Simulation summary

Calculations on the (0 1 0) face of MnSnSb2O8 (Cmmm, orthorhombic) (d_slab = 6.8 Å) with HSE06 (remark: not the ground state) yield a net moment of 0.42 μB/atom. With PBEsol, we obtain for the (0001) face of intermetallic FePt3 (P63/mmc, hexagonal) (d_slab = 8.9 Å) a net moment of 1.05 μB/atom. Calculations on intermetallic CeRh2Sn2 (P4/nmm, tetragonal) with r²SCAN+SOC yield a net moment of 0.19 μB/atom. Calculations on the (1 0 0) face of manganese chromium tantalum oxide (MnCr2TaO8) (Cmmm, orthorhombic) (d_slab = 9.5 Å) with HSE06 (remark: not the ground state) yield a net moment of 0.67 μB/atom. With r²SCAN+D3(BJ), we obtain for a two-dimensional (2D) nanosheet of ZrVS2Se2 (P2/m, monoclinic) (layer count 2) a net moment of 0.18 μB/atom. With HSE06, we obtain for the (10-10) face of Fe6Ge2P (P-62m, hexagonal) (d_slab = 16.4 Å) a net moment of 1.68 μB/atom. With r2SCAN, we obtain for barium strontium iron oxide (BaSr2Fe3O9) (P-3m1, trigonal) a net moment of 0.79 μB/atom. With HSE06, we obtain for tantalum iron germanide (TaFeGe) (P63mc, hexagonal) a net moment of 0.63 μB/atom. With PBEsol, we obtain for the (010) surface of PdCrO4 (Cmmm) (9.5 Å film) a net moment of 0.14 μB/atom. Calculations on the (1 0 0) face of intermetallic Co2Cu5 (C2/m, monoclinic) (d_slab = 8.2 Å) with PBEsol yield a net moment of 0.46 μB/atom. With r2SCAN, we obtain for a (001) thin film of intermetallic CoNi2 (~10 Å thick, outermost Ni replaced by Ru) a net moment of 1.31 μB/atom. Calculations on Ru3Co3Cu2 (Pmm2) with HSE06 yield a net moment of 1.19 μB/atom. Calculations on the (11-20) face of barium molybdenum fluoride (BaMoF6) (R-3m, rhombohedral) (d_slab = 3.7 Å) with HISS yield a net moment of 0.25 μB/atom. Calculations on Ta3NbCo8Ga4 (Pm-3m) with BEEF-vdW yield a net moment of 0.50 μB/atom. With LDA, we obtain for the (100) surface of CeTiGe (P4/nmm) (10.0 Å film) a net moment of 0.18 μB/atom. With mTASK, we obtain for the (100) surface of KH2MnPO5 (Pmn21) (11.3 Å film) (remark: not the ground state) a net moment of 0.50 μB/atom. Calculations on UMoB4 (Cmmm) with PBEsol+SOC (remark: doubtful) yield a net moment of 0.03 μB/atom. With PBEsol, we obtain for BaCaMnCoO5 (I4/mmm) a net moment of 0.53 μB/atom. Calculations on NaCl-type DyS with PBEsol (remark: not the ground state) yield a net moment of 2.23 μB/atom. With HISS, we obtain for the (1 1 0) face of intermetallic Rh2CoAl3 (P4/mmm, tetragonal) (d_slab = 8.3 Å) a net moment of 0.18 μB/atom. Calculations on the (1 0 0) face of intermetallic Nb2Fe (I4/mcm, tetragonal) (d_slab = 6.0 Å) with PBEsol yield a net moment of 0.09 μB/atom. With r2SCAN, we obtain for the (0001) surface of Sr3MnN3 (P63/m) (5.2 Å film) a net moment of 0.14 μB/atom. With vdW-DF-cx, we obtain for a (110) thin film of intermetallic MoIr (approximately 10 Å thick, {100} in cubic notation, with cobalt replacing the outermost iridium) (remark: doubtful) a net moment of 0.10 μB/atom. Calculations on the (100) surface of rutile VO2 (P42/mnm) (9.1 Å film) with LDA yield a net moment of 0.33 μB/atom. With vdW-DF-cx, we obtain for the (11-20) face of intermetallic Fe3Ga2 (R-3m, rhombohedral) (d_slab = 4.0 Å) a net moment of 1.44 μB/atom. Calculations on a (110) film of MgCo3Al2 (about 8 Å thick) with PBEsol yield a net moment of 0.26 μB/atom. Calculations on the (0001) surface of Fe4Co3 (R-3m) (5.7 Å film) with r²SCAN+rVV10 yield a net moment of 2.43 μB/atom. Calculations on the (010) surface of CoNi (Pnma) (7.9 Å film) with r²SCAN+rVV10 yield a net moment of 1.31 μB/atom. With r2SCAN, we obtain for intermetallic Hf2FeCo4Ni2 (C2, monoclinic) a net moment of 0.91 μB/atom. With r2SCAN, we obtain for cesium osmium chloride (Cs2OsCl6) (Fm-3m, cubic) a net moment of 0.22 μB/atom. With r2SCAN, we obtain for Pt3Ni5 (R3m) a net moment of 0.62 μB/atom. With HSE06, we obtain for praseodymium vanadium oxide (PrVO3) (Pm-3m, cubic) a net moment of 0.53 μB/atom.